DFT-r2SCAN gives MgZnGe (F-43m) a formation energy of -0.09 eV/atom.
DFT-r2SCAN predicts that orthorhombic LaZr₂Si₂ (Cmmm, no. 65) has a formation energy of -0.61 eV/atom.
DFT-r2SCAN predicts that Sr2AuO3 (C2/m) has a formation energy of -2.10 eV/atom.
DFT-PBE predicts that CsCl-type LuPd has a formation energy of -0.91 eV/atom.
r2SCAN+rVV10 gives orthorhombic CsSbO₂ (Pma2, no. 28) a formation energy of -1.64 eV/atom.
r2SCAN+rVV10 predicts that orthorhombic NaNbNF₃ (Cmc2₁, no. 36) has a formation energy of -2.58 eV/atom.
DFT (LDA) predicts that cubic Li₃Ir (Fm3̄m, no. 225) has a formation energy of 0.07 eV/atom.
DFT-r2SCAN predicts that rhombohedral MoBe₄C₃ (R3̄m, no. 166) has a formation energy of -0.26 eV/atom.
DFT-r2SCAN gives hexagonal BaCO₃ (P6₃mc, no. 186) a formation energy of -2.43 eV/atom. In experiments on BaCO3 (witherite, Pnma), the formation enthalpy is -1219 kJ/mol (298 K).
r2SCAN+rVV10 gives rhombohedral LiPaO₃ (R3c, no. 161) a formation energy of -3.40 eV/atom.
DFT-r2SCAN gives monoclinic CaLu₂C₆ (C2/m, no. 12) a formation energy of -0.25 eV/atom.
DFT-r2SCAN gives cubic CsSnI₃ (Pm3̄m, no. 221) a formation energy of -1.05 eV/atom.
DFT-r2SCAN predicts that trigonal RbInMo₂O₈ (P3̄, no. 147) has a formation energy of -2.14 eV/atom.
DFT-r2SCAN gives trigonal NaLiZnO₂ (P3m1, no. 156) a formation energy of -1.72 eV/atom.
DFT-HSE06 gives orthorhombic Cu₂Ga₂Se₃S (Fmm2, no. 42) a formation energy of -0.64 eV/atom.
DFT-r2SCAN gives tetragonal Cs₃Nb(O₂)₄ (I4̄2m, no. 121) a formation energy of -1.54 eV/atom.